Relaxed structures from a DFT study of a regular Ga-O bond near the interface of SiO2 on the polar faces of GaN

They can include metastable forms and reference structures, such as a clean host or a free molecule. Learned potentials proposed many of the starting structures, and made any amorphous part.

A reaction's end (Ga79H8N75O74Si33), relaxed in r2SCAN:
269
Lattice="11.4786 0 0 -0.4415 11.4701 0 0.483 -0.349 25.1699" pbc="T T T"
N 2.32 8.874 0.428
N 8.477 7.227 0.512
N 4.618 11.145 0.598
N 9.404 4.207 0.697
N 6.272 4.908 0.739
N 3.245 5.76 0.713
N 0.137 6.503 0.72
N 5.431 8.043 0.682
N 1.912 0.488 0.845
N 1.034 3.495 0.846
N 10.731 9.59 0.823
N 7.745 10.386 0.843
N 10.338 1.213 0.902
N 7.225 1.952 0.89
N 4.14 2.75 0.961
Ga 4.094 9.378 1.211
Ga 3.743 0.911 1.347
Ga 8.039 5.456 1.27
Ga 1.902 7.088 1.261
Ga 10.276 7.762 1.255
Ga 7.221 8.579 1.326
Ga 1.052 10.115 1.317
Ga 6.783 0.143 1.386
Ga 9.004 2.457 1.438
Ga 2.789 4.021 1.432
Ga 11.145 4.763 1.366
Ga 5.023 6.231 1.365
Ga 0.587 1.73 1.499
Ga 5.91 3.213 1.522
Ga 9.479 10.916 1.495
N 1.93 7.073 3.24
N 10.282 7.804 3.244
N 4.126 9.344 3.21
N 6.791 0.148 3.346
N 3.713 0.916 3.326
N 11.178 4.748 3.323
N 8.096 5.519 3.258
N 5.024 6.282 3.306
N 7.226 8.564 3.278
N 1.052 10.096 3.277
N 0.615 1.704 3.417
N 8.989 2.462 3.388
N 5.911 3.215 3.434
N 2.801 4.004 3.364
N 9.452 10.873 3.416
Ga 3.252 5.8 3.937
Ga 0.153 6.55 3.899
Ga 8.541 7.285 3.939
Ga 5.451 8.076 3.917
Ga 2.384 8.842 3.92
Ga 1.945 0.404 3.961
Ga 10.323 1.195 4.03
Ga 7.233 1.926 4.018
Ga 4.124 2.706 3.99
Ga 1.034 3.499 3.997
Ga 9.408 4.26 3.973
Ga 6.353 5.022 3.98
Ga 10.773 9.568 3.95
Ga 7.675 10.341 3.977
Ga 4.582 11.104 3.952
N 1.938 0.406 5.912
N 4.135 2.719 5.934
N 1.043 3.487 5.928
N 9.414 4.256 5.928
N 6.355 5.024 5.928
N 3.278 5.794 5.88
N 0.17 6.549 5.87
N 8.549 7.294 5.905
N 5.478 8.074 5.888
N 2.398 8.85 5.879
N 10.785 9.584 5.904
N 7.691 10.345 5.935
N 4.599 11.11 5.912
N 10.333 1.185 5.974
N 7.235 1.938 5.957
Ga 3.703 0.918 6.528
Ga 2.808 4.02 6.53
Ga 11.191 4.761 6.525
Ga 1.951 7.062 6.495
Ga 10.314 7.815 6.537
Ga 6.809 0.149 6.569
Ga 0.636 1.695 6.574
Ga 9 2.462 6.578
Ga 5.914 3.236 6.556
Ga 8.103 5.527 6.604
Ga 5.036 6.297 6.562
Ga 7.238 8.569 6.575
Ga 4.161 9.331 6.558
Ga 1.062 10.099 6.561
Ga 9.464 10.853 6.574
N 1.981 7.065 8.424
N 6.83 0.153 8.523
N 3.711 0.927 8.465
N 0.664 1.696 8.53
N 9.005 2.447 8.521
N 5.918 3.243 8.505
N 2.8 4.04 8.461
N 11.189 4.751 8.465
N 5.057 6.295 8.525
N 10.311 7.822 8.49
N 7.258 8.577 8.545
N 4.188 9.329 8.528
N 1.072 10.097 8.527
N 9.494 10.852 8.535
N 8.095 5.519 8.575
Ga 4.114 2.746 9.041
Ga 0.211 6.551 9.002
Ga 10.364 1.188 9.134
Ga 1.054 3.513 9.134
Ga 2.399 8.814 9.128
Ga 4.601 11.152 9.093
Ga 1.982 0.404 9.182
Ga 7.228 1.954 9.15
Ga 9.438 4.229 9.152
Ga 6.318 5.001 9.244
Ga 3.28 5.799 9.153
Ga 8.569 7.301 9.209
Ga 5.518 8.046 9.207
Ga 10.804 9.566 9.205
Ga 7.73 10.36 9.19
N 4.055 2.78 10.925
N 0.272 6.566 10.873
N 4.594 11.179 11.048
N 10.408 1.195 11.065
N 7.198 1.954 11.105
N 1.018 3.554 11.104
N 9.429 4.197 11.102
N 3.302 5.812 11.069
N 2.454 8.814 11.082
N 7.795 10.385 11.147
N 2.027 0.396 11.162
N 8.569 7.284 11.196
N 5.547 8.069 11.235
N 10.846 9.512 11.229
N 6.267 4.972 11.264
Ga 4.207 9.382 11.476
Ga 11.177 4.881 11.599
Ga 6.83 0.16 11.724
Ga 3.797 1.055 11.699
Ga 0.698 1.746 11.679
Ga 9.002 2.402 11.722
Ga 5.778 3.124 11.718
Ga 10.407 7.634 11.679
Ga 9.582 10.89 11.73
Ga 2.81 4.056 11.751
Ga 8.075 5.454 11.768
Ga 1.961 7.023 11.772
Ga 1.167 10.055 11.848
Ga 7.321 8.627 11.911
Ga 4.96 6.295 11.969
O 10.678 6.03 13.088
O 4.894 2.006 13.182
H 2.806 3.982 13.277
H 1.746 6.891 13.273
O 5.989 11.06 13.378
O 0.976 1.394 13.475
O 8.78 1.855 13.454
O 10.544 -0.145 13.573
H 11.466 0.402 13.615
O 8.208 5.28 13.559
O 1.332 9.666 13.613
O 7.425 8.887 13.727
O 4.715 6.392 13.794
H 1.012 2.068 14.168
Si 9.625 5.558 14.25
Si 9.477 0.821 14.454
Si 6.844 10.219 14.454
Si 4.919 2.36 14.789
O 6.019 3.573 14.878
Si 2.224 9.449 14.925
O 10.131 4.208 14.971
O 3.038 8.045 14.978
O 3.327 10.65 14.959
O 8.041 11.179 15.041
Si 3.83 6.638 15.127
O 3.465 2.853 15.314
O 2.731 5.416 15.315
O 9.595 6.783 15.309
O 10.37 1.62 15.546
O 5.373 1.103 15.695
O 0.924 3.322 15.665
O 5.798 10.013 15.683
Si 2.428 3.942 15.919
Si 10.802 3.137 15.967
O 7.304 5.795 16.017
Si 4.547 11.01 15.966
Si 6.722 4.268 16.165
O 1.339 9.548 16.261
Si 8.451 6.894 16.436
O 4.691 6.718 16.542
O 7.86 3.26 16.71
O 8.081 8.465 16.651
O 10.342 9.894 16.885
O 5.562 4.384 17.297
O 10.293 3.327 17.509
O 2.524 4.035 17.506
Si 0.35 9.598 17.506
Si 8.867 9.611 17.505
O 4.074 10.805 17.494
O 7.913 10.899 17.717
Si 5.188 5.871 17.856
O 9.032 6.424 17.873
Si 8.752 3.162 18.072
O 0.404 8.175 18.302
O 0.804 10.799 18.518
O 6.516 6.373 18.693
O 8.497 1.766 18.828
Si 2.636 4.817 18.903
O 3.977 5.734 18.912
Si 4.744 -0.167 19.016
Si 7.875 0.284 19.018
O 9.231 9.148 19.021
O 8.279 4.32 19.112
O 1.358 5.785 19.125
Si 8.055 5.931 19.074
O 6.283 0.296 19.158
O 3.858 1.17 19.256
Si 0.909 7.279 19.559
O 2.736 3.629 19.976
O 3.904 10.063 20.002
Si 1.081 -0.181 20.067
O 2.215 7.99 20.196
Si 3.019 2.08 20.312
O 1.559 1.34 20.357
Si 9.31 10.075 20.359
O 8.015 11.039 20.36
O 10.565 11.088 20.448
O 8.532 6.589 20.463
O 11.169 7.11 20.633
Si 2.772 9.331 20.916
O 1.526 10.356 21.04
Si 9.712 7.341 21.288
O 9.409 8.925 21.475
O 3.923 2.187 21.648
O 5.343 0.05 22.322
O 3.21 8.899 22.424
Si 4.83 1.495 22.782
O 9.645 6.747 22.816
O 5.723 8.982 23.397
O 6.058 2.259 23.528
O 4.935 4.489 23.499
O 11.078 4.607 23.531
O 1.107 7.672 23.524
O 9.801 2.241 23.613
O 8.38 4.421 23.628
O 2.342 5.068 23.557
O 1.14 1.202 23.724
O 6.981 6.577 23.653
O 7.808 -0.234 23.79
O 4.289 6.931 23.798
O 8.324 8.649 23.842
Si 2.296 8.71 23.771
Ga 5.617 10.726 23.767
O 9.931 10.663 23.813
O 3.715 1.07 23.949
Ga 0.773 5.915 23.929
Si 8.534 7.062 23.947
O 1.685 10.224 23.861
Si 9.811 3.781 24.042
Ga 6.619 4.017 23.956
Ga 10.876 0.904 24.099
Si 3.794 5.402 24.087
Si 5.747 7.583 24.082
Si 8.464 10.186 24.241
Si 2.335 0.301 24.257
H 7.686 1.569 25.034
H 1.525 3.094 24.992
H 11.158 9.358 24.976
H 4.7 2.422 25.116

A reaction's end (Ga79H8N75O74Si33), relaxed in HSE06:
269
Lattice="11.4786 0 0 -0.4415 11.4701 0 0.483 -0.349 25.1699" pbc="T T T"
N 2.32 8.874 0.444
N 8.474 7.23 0.518
N 4.615 11.145 0.614
N 9.402 4.209 0.707
N 6.268 4.906 0.748
N 3.245 5.758 0.722
N 0.137 6.503 0.731
N 5.429 8.042 0.696
N 10.729 9.59 0.833
N 1.91 0.485 0.858
N 10.334 1.214 0.912
N 7.221 1.952 0.904
N 1.032 3.494 0.858
N 7.74 10.383 0.857
N 4.136 2.747 0.971
Ga 4.092 9.378 1.223
Ga 8.034 5.457 1.271
Ga 1.901 7.087 1.27
Ga 10.275 7.762 1.262
Ga 7.218 8.576 1.333
Ga 1.049 10.113 1.325
Ga 6.779 0.142 1.396
Ga 3.74 0.91 1.36
Ga 9 2.458 1.445
Ga 2.788 4.019 1.439
Ga 11.143 4.762 1.374
Ga 5.021 6.229 1.373
Ga 0.584 1.729 1.505
Ga 5.905 3.212 1.53
Ga 9.476 10.916 1.5
N 1.927 7.072 3.248
N 10.278 7.802 3.249
N 4.121 9.343 3.22
N 3.708 0.915 3.335
N 11.173 4.747 3.329
N 8.09 5.519 3.26
N 5.019 6.282 3.312
N 7.221 8.562 3.283
N 1.049 10.095 3.284
N 6.785 0.147 3.354
N 0.611 1.703 3.422
N 8.984 2.462 3.393
N 5.905 3.215 3.441
N 2.797 4.003 3.37
N 9.448 10.873 3.421
Ga 3.248 5.799 3.942
Ga 0.149 6.549 3.902
Ga 8.536 7.284 3.941
Ga 5.446 8.075 3.921
Ga 2.379 8.841 3.926
Ga 1.94 0.403 3.965
Ga 10.319 1.195 4.031
Ga 7.228 1.926 4.019
Ga 4.119 2.706 3.996
Ga 1.03 3.498 3.999
Ga 9.403 4.261 3.974
Ga 6.348 5.022 3.982
Ga 10.769 9.567 3.953
Ga 7.67 10.34 3.978
Ga 4.577 11.104 3.958
N 1.931 0.405 5.915
N 4.127 2.718 5.94
N 1.037 3.486 5.93
N 9.407 4.257 5.926
N 6.348 5.024 5.928
N 3.271 5.793 5.884
N 0.164 6.549 5.871
N 8.543 7.294 5.903
N 5.47 8.073 5.89
N 2.391 8.85 5.883
N 10.779 9.583 5.904
N 7.683 10.344 5.933
N 4.591 11.109 5.917
N 10.327 1.185 5.974
N 7.227 1.938 5.956
Ga 3.695 0.917 6.532
Ga 2.801 4.02 6.53
Ga 11.184 4.76 6.522
Ga 1.944 7.061 6.494
Ga 10.307 7.814 6.535
Ga 6.802 0.148 6.566
Ga 0.63 1.694 6.572
Ga 8.992 2.463 6.57
Ga 5.907 3.237 6.554
Ga 8.096 5.527 6.6
Ga 5.029 6.296 6.562
Ga 7.231 8.569 6.572
Ga 4.154 9.33 6.561
Ga 1.055 10.099 6.561
Ga 9.457 10.851 6.568
N 1.971 7.064 8.421
N 6.821 0.153 8.516
N 3.7 0.925 8.471
N 0.658 1.695 8.529
N 8.993 2.449 8.509
N 5.909 3.243 8.501
N 2.79 4.039 8.462
N 11.18 4.749 8.461
N 5.048 6.294 8.523
N 10.302 7.821 8.486
N 7.25 8.576 8.537
N 4.178 9.328 8.531
N 1.063 10.101 8.527
N 9.485 10.849 8.523
N 8.085 5.519 8.568
Ga 4.106 2.746 9.036
Ga 0.2 6.55 8.994
Ga 10.348 1.187 9.113
Ga 7.219 1.954 9.14
Ga 1.044 3.513 9.127
Ga 9.426 4.228 9.143
Ga 3.271 5.8 9.147
Ga 2.386 8.814 9.123
Ga 4.596 11.152 9.089
Ga 1.971 0.403 9.184
Ga 6.312 5.001 9.238
Ga 8.559 7.301 9.201
Ga 5.513 8.045 9.2
Ga 10.792 9.567 9.201
Ga 7.723 10.359 9.181
N 4.047 2.78 10.92
N 0.261 6.56 10.863
N 10.39 1.198 11.034
N 4.584 11.176 11.046
N 7.186 1.954 11.091
N 1.002 3.544 11.105
N 9.416 4.198 11.089
N 3.292 5.811 11.065
N 2.439 8.818 11.074
N 7.787 10.386 11.125
N 2.009 0.402 11.188
N 8.556 7.284 11.186
N 5.536 8.07 11.225
N 10.836 9.504 11.21
N 6.261 4.971 11.257
Ga 4.194 9.377 11.452
Ga 0.659 1.731 11.623
Ga 11.16 4.881 11.586
Ga 6.831 0.158 11.709
Ga 3.798 1.055 11.688
Ga 8.991 2.4 11.711
Ga 5.774 3.125 11.706
Ga 2.799 4.054 11.736
Ga 10.394 7.636 11.655
Ga 8.07 5.456 11.762
Ga 1.949 7.024 11.757
Ga 9.576 10.889 11.755
Ga 7.313 8.64 11.898
Ga 1.14 10.043 11.851
Ga 4.955 6.296 11.957
O 10.67 6.029 13.075
O 4.881 2.024 13.179
H 2.781 3.973 13.268
H 1.727 6.907 13.265
O 8.803 1.873 13.441
O 6.007 11.099 13.375
O 10.553 -0.133 13.478
O 1.073 1.551 13.533
O 8.214 5.28 13.552
O 1.371 9.704 13.618
O 7.416 8.917 13.708
H 0.505 0.794 13.824
O 4.713 6.386 13.782
H 1.086 2.234 14.24
Si 9.628 5.557 14.241
Si 9.539 0.785 14.368
Si 6.87 10.258 14.442
Si 4.925 2.365 14.787
O 6.03 3.567 14.88
Si 2.241 9.444 14.934
O 10.149 4.214 14.962
O 3.053 8.043 14.966
O 3.337 10.645 14.996
O 8.068 11.203 15.029
Si 3.841 6.637 15.117
O 3.476 2.87 15.317
O 2.735 5.424 15.307
O 9.596 6.774 15.307
O 10.431 1.607 15.47
O 0.941 3.309 15.61
O 5.361 1.111 15.697
O 5.826 10.042 15.672
Si 10.808 3.117 15.931
Si 2.433 3.955 15.909
O 7.311 5.787 16.019
Si 4.57 11.015 15.977
Si 6.732 4.261 16.165
O 1.346 9.515 16.263
Si 8.458 6.884 16.437
O 4.704 6.707 16.531
O 7.871 3.261 16.712
O 8.095 8.452 16.662
O 10.359 9.866 16.891
O 5.568 4.375 17.289
O 10.309 3.286 17.476
O 2.476 4.051 17.495
Si 0.362 9.571 17.51
Si 8.884 9.597 17.508
O 4.119 10.8 17.509
O 7.936 10.886 17.724
Si 5.199 5.86 17.844
O 9.037 6.408 17.869
Si 8.772 3.147 18.06
O 0.424 8.156 18.314
O 0.814 10.779 18.513
O 6.526 6.345 18.692
O 8.513 1.757 18.819
Si 2.641 4.81 18.899
O 3.98 5.725 18.888
Si 4.781 -0.19 19.034
Si 7.903 0.275 19.02
O 9.25 9.143 19.024
O 8.315 4.304 19.106
Si 8.068 5.911 19.069
O 6.315 0.276 19.181
O 1.371 5.772 19.164
O 3.891 1.141 19.281
Si 0.917 7.269 19.579
O 2.773 3.608 19.948
O 3.938 10.033 20.009
Si 1.105 -0.191 20.056
O 2.218 7.985 20.215
O 1.573 1.335 20.329
Si 3.037 2.064 20.307
Si 9.334 10.065 20.359
O 8.054 11.044 20.361
O 8.541 6.573 20.456
O 10.598 11.062 20.456
O 11.171 7.104 20.644
Si 2.793 9.322 20.923
O 1.567 10.369 21.029
Si 9.709 7.332 21.288
O 9.408 8.914 21.472
O 3.913 2.182 21.659
O 5.346 0.061 22.345
O 3.212 8.896 22.436
Si 4.82 1.499 22.796
O 9.627 6.748 22.817
O 5.719 8.985 23.42
O 6.034 2.274 23.544
O 4.945 4.521 23.497
O 11.071 4.621 23.547
O 1.12 7.668 23.545
O 9.812 2.252 23.622
O 8.378 4.421 23.646
O 2.35 5.068 23.57
O 1.138 1.191 23.746
O 6.976 6.586 23.667
O 7.803 -0.232 23.819
O 4.281 6.944 23.822
Si 2.305 8.706 23.787
Ga 5.615 10.729 23.784
O 9.921 10.666 23.838
Ga 0.783 5.912 23.942
O 8.319 8.653 23.852
O 1.697 10.219 23.875
O 3.71 1.068 23.962
Ga 6.616 4.024 23.964
Si 8.528 7.068 23.954
Ga 10.872 0.906 24.11
Si 9.81 3.788 24.054
Si 3.797 5.411 24.098
Si 5.745 7.587 24.099
Si 2.336 0.295 24.273
Si 8.458 10.186 24.261
H 7.681 1.566 25.05
H 1.523 3.09 25.007
H 11.157 9.36 24.988
H 4.698 2.411 25.127

A reaction's end (Ga79H8N75O74Si33), relaxed in HSE06:
269
Lattice="11.4786 0 0 -0.4415 11.4701 0 0.483 -0.349 25.1699" pbc="T T T"
N 2.325 8.876 0.442
N 8.479 7.232 0.517
N 4.621 11.147 0.611
N 9.408 4.211 0.705
N 6.273 4.908 0.746
N 3.25 5.76 0.719
N 0.142 6.504 0.73
N 5.434 8.045 0.694
N 10.734 9.592 0.832
N 1.916 0.487 0.856
N 10.34 1.216 0.911
N 7.227 1.954 0.902
N 1.037 3.496 0.856
N 7.746 10.385 0.857
N 4.143 2.748 0.969
Ga 4.098 9.381 1.22
Ga 8.04 5.459 1.27
Ga 1.907 7.089 1.267
Ga 10.28 7.764 1.261
Ga 7.224 8.579 1.332
Ga 1.054 10.115 1.323
Ga 6.785 0.145 1.395
Ga 3.746 0.912 1.357
Ga 9.006 2.46 1.444
Ga 2.793 4.021 1.435
Ga 11.149 4.764 1.372
Ga 5.026 6.231 1.37
Ga 0.589 1.731 1.503
Ga 5.912 3.214 1.528
Ga 9.482 10.918 1.5
N 1.933 7.074 3.245
N 10.284 7.805 3.248
N 4.128 9.345 3.217
N 3.715 0.917 3.333
N 11.179 4.75 3.328
N 8.097 5.521 3.259
N 5.026 6.284 3.309
N 7.228 8.565 3.283
N 1.055 10.097 3.282
N 6.793 0.15 3.353
N 0.617 1.706 3.42
N 8.991 2.465 3.392
N 5.912 3.217 3.439
N 2.803 4.005 3.367
N 9.454 10.875 3.42
Ga 3.254 5.801 3.938
Ga 0.155 6.552 3.9
Ga 8.543 7.286 3.94
Ga 5.452 8.077 3.919
Ga 2.385 8.843 3.923
Ga 1.946 0.405 3.962
Ga 10.325 1.197 4.031
Ga 7.235 1.929 4.019
Ga 4.126 2.708 3.992
Ga 1.036 3.501 3.997
Ga 9.409 4.263 3.974
Ga 6.355 5.024 3.98
Ga 10.775 9.57 3.952
Ga 7.677 10.342 3.978
Ga 4.584 11.105 3.955
N 1.938 0.407 5.912
N 4.136 2.721 5.935
N 1.044 3.488 5.927
N 9.414 4.258 5.926
N 6.356 5.026 5.926
N 3.279 5.795 5.88
N 0.17 6.551 5.869
N 8.55 7.295 5.904
N 5.478 8.075 5.888
N 2.398 8.851 5.88
N 10.785 9.585 5.904
N 7.691 10.346 5.934
N 4.599 11.111 5.914
N 10.334 1.187 5.973
N 7.236 1.94 5.956
Ga 3.703 0.92 6.525
Ga 2.808 4.022 6.526
Ga 11.192 4.762 6.521
Ga 1.951 7.063 6.492
Ga 10.315 7.817 6.535
Ga 6.81 0.15 6.564
Ga 0.637 1.697 6.57
Ga 9.001 2.464 6.573
Ga 5.915 3.239 6.552
Ga 8.103 5.528 6.6
Ga 5.036 6.297 6.559
Ga 7.239 8.57 6.571
Ga 4.162 9.332 6.557
Ga 1.062 10.101 6.557
Ga 9.465 10.855 6.57
N 1.978 7.066 8.419
N 6.83 0.155 8.516
N 3.71 0.929 8.46
N 0.664 1.698 8.524
N 9.005 2.449 8.515
N 5.918 3.245 8.499
N 2.799 4.041 8.456
N 11.187 4.752 8.459
N 5.056 6.295 8.519
N 10.31 7.824 8.487
N 7.258 8.578 8.539
N 4.187 9.33 8.527
N 1.071 10.1 8.521
N 9.493 10.853 8.53
N 8.094 5.522 8.57
Ga 4.114 2.748 9.031
Ga 0.208 6.551 8.995
Ga 10.363 1.19 9.123
Ga 7.227 1.957 9.14
Ga 1.053 3.514 9.127
Ga 9.437 4.232 9.143
Ga 3.279 5.801 9.144
Ga 2.395 8.816 9.119
Ga 4.601 11.155 9.083
Ga 1.981 0.406 9.176
Ga 6.319 5.003 9.238
Ga 8.568 7.303 9.202
Ga 5.519 8.045 9.198
Ga 10.804 9.569 9.198
Ga 7.728 10.362 9.179
N 4.055 2.782 10.914
N 0.266 6.567 10.866
N 4.592 11.179 11.037
N 10.407 1.196 11.051
N 7.196 1.957 11.092
N 1.012 3.556 11.094
N 9.427 4.2 11.091
N 3.301 5.814 11.059
N 2.451 8.817 11.07
N 7.793 10.388 11.133
N 2.028 0.397 11.155
N 8.565 7.288 11.188
N 5.543 8.071 11.224
N 10.844 9.515 11.222
N 6.267 4.974 11.256
Ga 4.204 9.382 11.447
Ga 11.173 4.884 11.589
Ga 6.828 0.162 11.706
Ga 3.797 1.057 11.681
Ga 0.695 1.748 11.667
Ga 9.001 2.404 11.703
Ga 5.777 3.127 11.705
Ga 2.806 4.057 11.734
Ga 10.403 7.637 11.664
Ga 9.579 10.894 11.714
Ga 8.076 5.457 11.761
Ga 1.959 7.026 11.756
Ga 1.167 10.056 11.842
Ga 7.316 8.634 11.898
Ga 4.957 6.296 11.96
O 10.671 6.031 13.08
O 4.887 2.025 13.174
H 2.802 3.979 13.264
H 1.738 6.892 13.262
O 8.791 1.866 13.437
O 5.989 11.082 13.364
O 0.955 1.404 13.46
O 8.214 5.28 13.55
O 10.532 -0.139 13.561
H 11.444 0.396 13.606
O 1.343 9.663 13.606
O 7.413 8.912 13.71
O 4.704 6.389 13.785
H 1.006 2.075 14.15
Si 9.625 5.56 14.245
Si 9.472 0.834 14.442
Si 6.837 10.241 14.438
Si 4.907 2.364 14.783
O 6.014 3.564 14.891
Si 2.218 9.434 14.925
O 10.136 4.218 14.975
O 3.035 8.035 14.972
O 3.314 10.636 14.979
O 8.033 11.197 15.027
Si 3.823 6.629 15.118
O 3.456 2.862 15.306
O 2.72 5.415 15.303
O 9.584 6.779 15.308
O 10.362 1.628 15.535
O 5.344 1.102 15.684
O 0.918 3.321 15.669
O 5.796 10.03 15.667
Si 2.419 3.946 15.914
Si 10.797 3.14 15.966
O 7.3 5.785 16.018
Si 4.54 11.01 15.967
Si 6.718 4.26 16.174
O 1.326 9.512 16.255
Si 8.446 6.882 16.439
O 4.685 6.7 16.534
O 7.856 3.258 16.72
O 8.081 8.451 16.664
O 10.344 9.866 16.89
O 5.562 4.379 17.305
O 10.287 3.318 17.507
O 2.519 4.049 17.498
Si 0.35 9.573 17.506
Si 8.872 9.595 17.512
O 4.092 10.802 17.5
O 7.93 10.889 17.722
Si 5.186 5.865 17.852
O 9.025 6.405 17.871
Si 8.75 3.156 18.076
O 0.412 8.159 18.313
O 0.803 10.781 18.508
O 6.514 6.364 18.692
O 8.494 1.76 18.828
Si 2.642 4.81 18.902
O 3.977 5.732 18.909
Si 4.763 -0.188 19.025
Si 7.889 0.274 19.02
O 9.237 9.141 19.026
O 8.28 4.31 19.119
O 1.364 5.771 19.147
Si 8.051 5.92 19.073
O 6.301 0.267 19.169
O 3.883 1.149 19.276
Si 0.91 7.265 19.571
O 2.757 3.612 19.959
O 3.918 10.038 20.003
Si 1.093 -0.192 20.053
O 2.211 7.979 20.21
O 1.569 1.33 20.334
Si 3.03 2.066 20.308
Si 9.324 10.068 20.359
O 8.038 11.04 20.361
O 10.583 11.071 20.446
O 8.53 6.582 20.458
O 11.164 7.098 20.637
Si 2.78 9.319 20.918
O 1.545 10.356 21.025
Si 9.706 7.334 21.286
O 9.412 8.918 21.472
O 3.911 2.181 21.657
O 5.352 0.063 22.34
O 3.209 8.897 22.429
Si 4.823 1.501 22.791
O 9.628 6.75 22.815
O 5.721 8.988 23.417
O 6.036 2.277 23.539
O 4.951 4.526 23.493
O 11.075 4.623 23.545
O 1.122 7.67 23.544
O 9.817 2.253 23.621
O 8.382 4.423 23.645
O 2.354 5.07 23.568
O 1.143 1.193 23.744
O 6.98 6.588 23.666
O 7.809 -0.23 23.817
O 4.284 6.948 23.82
Si 2.308 8.707 23.784
Ga 5.62 10.732 23.78
O 9.926 10.668 23.836
Ga 0.787 5.914 23.94
O 8.322 8.656 23.851
O 1.701 10.221 23.873
O 3.716 1.068 23.96
Ga 6.62 4.026 23.961
Si 8.532 7.07 23.954
Ga 10.877 0.908 24.109
Si 9.815 3.79 24.052
Si 3.802 5.414 24.095
Si 5.749 7.589 24.097
Si 2.341 0.297 24.271
Si 8.463 10.188 24.26
H 7.688 1.568 25.048
H 1.527 3.092 25.004
H 11.161 9.361 24.987
H 4.707 2.411 25.125
